Computed values

LiBa2CuO4 (space group P4/mmm), on the lattice of LiSr2CuO4 by DFT-PBEsol => mean distance to the nearest neighbour 2.062 Å, mean distance from the Ba site to its 8 nearest neighbours 2.591 Å
Ir$_{3}$Co (space group C2/m), 120-degree spiral spin configuration by DFT-PBEsol => mean distance to the nearest neighbour 2.627 Å
Ba$_{3}$SrNb$_{2}$O$_{9}$ (space group P6$_{3}$/mmc), +3% biaxial strain parallel to (0001), zero out-of-plane strain by DFT-r2SCAN => mean distance to the nearest neighbour 2.182 Å, shortest distance from Nb to its first shell of neighbours 1.888 Å, longest distance from Nb to its first shell of neighbours 1.888 Å
CaEuFe$_{4}$Si$_{4}$ (space group Cmmm), -3% biaxial strain parallel to (010), zero out-of-plane strain by DFT-PBEsol => mean distance to the nearest neighbour 2.379 Å, shortest distance from Fe to its first shell of neighbours 2.234 Å, longest distance from Fe to its first shell of neighbours 2.236 Å
CrHf$_{2}$NbN$_{4}$ (space group I$\bar{4}$m2), lattice parameters set to CrTi$_{2}$NbN$_{4}$ values by DFT-r2SCAN => mean distance to the nearest neighbour 2.099 Å, mean distance from the Hf site to its 6 nearest neighbours 2.149 Å
LaPt$_{2}$P (space group Cmmm), lattice parameters set to LaRh$_{2}$P values by DFT-PBEsol => mean distance to the nearest neighbour 2.499 Å, mean distance from the Pt site to its first shell of neighbours 2.399 Å
Cu2NiSn (space group P4/mmm), -4.5% uniaxial strain along [110], other dimensions held by DFT-r2SCAN => mean distance to the nearest neighbour 2.500 Å, shortest distance from Ni to its first shell of neighbours 2.500 Å, longest distance from Ni to its first shell of neighbours 2.669 Å
BaPt3Cu2 (space group P6/mmm), +2.4% uniaxial strain along [0001], other dimensions held by DFT-r2SCAN => mean distance to the nearest neighbour 2.728 Å, shortest distance from Ba to its first shell of neighbours 3.185 Å, longest distance from Ba to its first shell of neighbours 3.468 Å
Sn$_{3}$S$_{4}$Te$_{2}$ (space group P3m1), +2% biaxial strain parallel to (0001), zero out-of-plane strain by r2SCAN+D3(BJ) => mean distance to the nearest neighbour 2.696 Å, shortest distance from Te to its first shell of neighbours 2.889 Å, longest distance from Te to its first shell of neighbours 2.895 Å
cubic Laves phase NbCo$_{2}$, +3% [001] uniaxial strain, lateral dimensions fixed by DFT-r2SCAN => mean distance to the nearest neighbour 2.497 Å, shortest distance from Co to its first shell of neighbours 2.358 Å, longest distance from Co to its first shell of neighbours 2.394 Å
Mg$_{4}$Sn$_{3}$ (space group Immm), under +3.6% shear between [100] and [010] by DFT-r2SCAN => mean distance to the nearest neighbour 3.085 Å, shortest distance from Mg to its first shell of neighbours 3.038 Å, longest distance from Mg to its first shell of neighbours 3.341 Å
Zr$_{3}$Ti$_{2}$Si$_{3}$ (space group Cmcm), +1% biaxial strain parallel to (100), zero out-of-plane strain by DFT-r2SCAN => mean distance to the nearest neighbour 2.618 Å, shortest distance from Zr to its first shell of neighbours 2.806 Å, longest distance from Zr to its first shell of neighbours 3.106 Å
SbPTe$_{2}$S$_{4}$ (space group P1), lattice parameters set to AsPTe$_{2}$S$_{4}$ values by DFT-PBEsol => mean distance to the nearest neighbour 2.285 Å, mean distance from the Sb site to its 3 nearest neighbours 2.496 Å
Ba$_{2}$In$_{7}$Sn (space group P$\bar{4}$m2), -1.5% [110] uniaxial strain, lateral dimensions fixed by DFT-r2SCAN => mean distance to the nearest neighbour 3.074 Å, shortest distance from Sn to its first shell of neighbours 2.965 Å, longest distance from Sn to its first shell of neighbours 2.965 Å
Hf$_{4}$NbS$_{8}$Te$_{2}$ (space group P3m1), +2% [11$\bar{2}$0] uniaxial strain, lateral dimensions fixed by r2SCAN+rVV10 => mean distance to the nearest neighbour 2.572 Å, shortest distance from Te to its first shell of neighbours 2.821 Å, longest distance from Te to its first shell of neighbours 2.874 Å
ilmenite zinc metastannate, under +1.5% shear between [11$\bar{2}$0] and [0001] by DFT-r2SCAN => mean distance to the nearest neighbour 2.032 Å, shortest distance from O to its first shell of neighbours 2.025 Å, longest distance from O to its first shell of neighbours 2.321 Å
GaAl$_{6}$P$_{7}$ (space group R3m), lattice parameters set to InAl$_{6}$P$_{7}$ values by DFT-r2SCAN => mean distance to the nearest neighbour 2.395 Å, mean distance from the Ga site to its 4 nearest neighbours 2.396 Å
CaAl$_{2}$P$_{2}$ (space group R$\bar{3}$m), lattice parameters set to CaAl$_{2}$As$_{2}$ values by DFT-r2SCAN => mean distance to the nearest neighbour 2.602 Å, mean distance from the P site to its 3 nearest neighbours 2.500 Å
CoPt7Ge4 (space group Pm), +3% biaxial strain in the (001) plane, other dimensions held by DFT-PBEsol => mean distance to the nearest neighbour 2.481 Å, shortest distance from Pt to its first shell of neighbours 2.454 Å, longest distance from Pt to its first shell of neighbours 3.359 Å
TaRu$_{2}$In (space group Fm$\bar{3}$m), under +6.75% shear between [110] and [001] by DFT-r2SCAN => mean distance to the nearest neighbour 2.647 Å, shortest distance from Ru to its first shell of neighbours 2.640 Å, longest distance from Ru to its first shell of neighbours 2.843 Å
Sc$_{3}$Cu$_{2}$Li (space group P4/mmm), lattice parameters set to Sc$_{3}$Cu$_{2}$Zn values by DFT-r2SCAN => mean distance to the nearest neighbour 2.791 Å, mean distance from the Li site to its 8 nearest neighbours 2.943 Å
CrHgO2 (space group R-3m), spins 90° spiral by DFT-PBEsol => mean distance to the nearest neighbour 2.116 Å
Mg$_{2}$Cd$_{3}$S$_{4}$Se (space group Imm2), lattice parameters set to Mg$_{2}$Zn$_{3}$S$_{4}$Se values by DFT-HSE06 => mean distance to the nearest neighbour 2.379 Å, mean distance from the Cd site to its 4 nearest neighbours 2.446 Å
Hf$_{4}$ZrSe$_{10}$, freestanding sheet, isotropic in-plane strain of +3% by DFT-r2SCAN => mean distance to the nearest neighbour 2.701 Å, height between the outermost atoms 3.010 Å, shortest distance from Zr to its first shell of neighbours 2.723 Å, longest distance from Zr to its first shell of neighbours 2.723 Å
Ag$_{2}$Cr$_{3}$TaS$_{8}$ (space group R$\bar{3}$m), 120° magnetic order by DFT-PBEsol => mean distance to the nearest neighbour 2.395 Å
CaAl2Bi2 (space group P63/mmc), on the lattice of CaIn2Bi2 by DFT-r2SCAN => mean distance to the nearest neighbour 2.913 Å, mean distance from the Al site to its 4 nearest neighbours 2.843 Å
Ca$_{4}$RhAl$_{3}$ (space group Pmm2), lattice parameters set to Ca$_{4}$RhGa$_{3}$ values by DFT-r2SCAN => mean distance to the nearest neighbour 2.798 Å, mean distance from the Al site to its 2 nearest neighbours 2.538 Å
Lu$_{4}$NO$_{3}$ (space group Pm$\bar{3}$m), lattice parameters set to Sc$_{4}$NO$_{3}$ values by DFT-r2SCAN => mean distance to the nearest neighbour 2.227 Å, mean distance from the Lu site to its 6 nearest neighbours 2.227 Å
Cd5SSeTe3 (space group R3m), under biaxial strain of +4.5% in the (0001) plane, other dimensions fixed by DFT-HSE06 => mean distance to the nearest neighbour 2.775 Å, shortest distance from Te to its first shell of neighbours 2.879 Å, longest distance from Te to its first shell of neighbours 2.884 Å
PdNi$_{6}$Si$_{4}$ (space group P3m1), lattice parameters set to PdNi$_{6}$Ge$_{4}$ values by DFT-r2SCAN => mean distance to the nearest neighbour 2.360 Å, mean distance from the Si site to its first shell of neighbours 2.516 Å
Hf$_{3}$PtS$_{4}$Te$_{4}$ (space group P2/m), +3% biaxial strain parallel to (100), zero out-of-plane strain by r2SCAN+D3(BJ) => mean distance to the nearest neighbour 2.639 Å, shortest distance from Te to its first shell of neighbours 2.868 Å, longest distance from Te to its first shell of neighbours 2.953 Å
TiIr$_{2}$Ge (space group Fm$\bar{3}$m), lattice parameters set to FeIr$_{2}$Ge values by DFT-r2SCAN => mean distance to the nearest neighbour 2.624 Å, mean distance from the Ti site to its 8 nearest neighbours 2.624 Å